| formula | system | theory | remark | relative energy with respect to the ferroelectric Pca2_1 film [meV per formula unit] |
|---|---|---|---|---|
| polar orthorhombic (Pca21) ZrO2 with Mg on 3.12% of the cation sites and compensating vacancies on 1.56% of the O sites | clamped to the polar phase's (001) plane at +1% biaxial strain, in its own lowest orientation, one quasi-random Zr31MgO63 cell | GGA-PBEsol | not checked against measurements | -5.0 |
| antipolar Pbca phase of HfO₂ with 6.25% Si substitution on the cation sublattice | Hf₃₀Si₂O₆₄ SQS supercell, one configuration, matched to the polar phase's (001) plane at -1% biaxial strain, own lowest-energy orientation | r²SCAN | not checked against measurements | 17.8 |